Simulation summary

According to Boltzmann equation in PET-MAD, on a structure that the potential relaxed and DFT didn't, tetragonal Ba1 Ca3 N4 Si1 in I41/a, tetragonal (temperature: 300) has an off-diagonal share of the lattice thermal conductivity at 300 K in an MLIP-based BTE calculation of 44.11 %, a four-phonon scattering rate normalized to the total rate for heat-carrying phonons at 300 K (BTE with MLP force constants) of 4.7 %, a cutoff MFP giving half of the total lattice thermal conductivity at 300 K by the BTE with a machine-learned force field of 18.5 nm, an a-axis lattice thermal conductivity at 300 K (BTE, machine-learned potential) of 1.18 W/m-K, a lattice thermal conductivity κb at 300 K from BTE calculations with an ML potential of 1.18 W/m-K and a lattice thermal conductivity κL in the c direction at 300 K from the phonon BTE with a machine learning interatomic potential of 1.37 W/m-K. According to r²SCAN, the (112) surface of MgGaAl in Pnma has a vacuum work function of 4.08 eV. At the r²SCAN+U level, cubic O12 Sr3 Ti5 in Ia-3d, cubic (remark: the magnetic order is undecided) shows a magnetic moment per atom of 0.00 μB/atom. At the r²SCAN, of the electrons alone, at long wavelengths level, La3InTe6 in P-1 shows an optical anisotropy Δn of 0.419 and a refr. index of 3.265. According to r²SCAN, CaIr2Al10 in Cmcm has a D_calc of 5.47 g/cm^3, an energy relative to the most stable decomposition products of -31 meV per atom, an E_coh per atom of 4.60 eV per atom and a total density of states (TDOS) at EF of 0.15 per eV per atom. According to r²SCAN+rVV10, the (102) surface of tetragonal Ag1 Cu2 Sb1 Te4 in I-42m, tetragonal has a vacuum work function of 5.20 eV. According to r²SCAN, with independent particles, triclinic Bi1 Cd1 Sb1 in P1, triclinic has a k (film, λ = 193 nm) of 1.78 and an optical constant n of the film at a wavelength of 193 nm of 0.81. When Se2 Sn1 (P-3m1) is measured, the band gap is 1.0 eV (n-type). When Se2 Sn1 (phase not stated) is measured, the smallest direct gap is 1.97 eV (single crystal, 77 K, allowed direct transitions, n-type, optical absorption). When Se2 Sn1 (trigonal, P-3m1) is measured, the density is 6.01 g/cm³. According to HSE06+D3, orthorhombic Se2 Sn1 in Fdd2, orthorhombic has a calculated direct gap Eg^dir of 2.44 eV, a calculated band gap including spin-orbit coupling of 2.32 eV, a D_calc of 4.74 g/cm^3 and an energy relative to the most stable decomposition products of 115 meV per atom.